DFT results

Within LDA, HfWTi2O8 (Cm, monoclinic) is found to have a formation energy of -3.21 eV per atom. NaLaHf2O6 (Amm2, orthorhombic) was studied in PBEsol, where its mean electron effective mass equals 0.75 electron masses. CsAuF2 (R-3m) was studied in PBEsol+U, where its volume equals 18.9 Å³ per atom. Within PBEsol, YSc4GaN6 (C2, monoclinic) (remark: doubtful) is found to have a mean electron effective mass of 0.28 electron masses. Within PBEsol, a 2D sheet of Hf3S4Se2 is found to have a calculated band gap of 0.74 eV. Within PBEsol+D3(BJ), fluorite CdF2 (Fm-3m) (-3.6% biaxial strain in the (001) plane) is found to have an energy relative to the unstrained cell of 25.12 meV/atom and a mean in-plane stress, positive in tension of -7.799 GPa. Ca2TiMoO6 (Fm-3m) was studied in optB88-vdW, where its density of states within about 0.2 eV of the Fermi level equals 0.333 states/eV per atom. Within HSE06@PBE, a 2D sheet of MoO3 is found to have an ionization potential of 9.58 eV. Ga3AlN4 (P3m1, trigonal) (+1.6% [0001] uniaxial strain) was studied in GFN1-xTB (tight binding), where its energy relative to the unstrained cell equals 1.774 meV/atom and its uniaxial stress, positive in tension equals 2.739 GPa. Within rev-vdW-DF2, Sn3Si3C4Ge2 (P3m1, trigonal) is found to have a volume of 16.8 Å³ per atom. Li4TaCo3O8 (R-3m, rhombohedral) (uniaxial ε_[0001] = -4.5%, ε⊥ = 0) was studied in PBEsol (remark: doubtful), where its energy relative to the unstrained cell equals 13.99 meV/atom. Within revPBE, a sheet of GeBiSbTe4 (remark: doubtful) is found to have an ionization potential of 5.16 eV.